Computed values

At the GGA-PBEsol level, Bi at the Hg position in AsBrHg3S4 (P63mc) (substitution level 1/12) shows a length of lattice vector a of 7.499 Å, a lattice constant c of 9.235 Å, a mean dopant-site bond length (CN = 3) of 2.739 Å and a relative variation of the volume per atom of 1.609 %.
At the HISS level, the (101) surface of Ga2PdSc3 (P4/mmm) (film 6.3 angstroms in thickness) shows a near-Fermi-level density of states (DOS, window half-width ≈ 0.2 eV) of 0.547 states/eV per atom.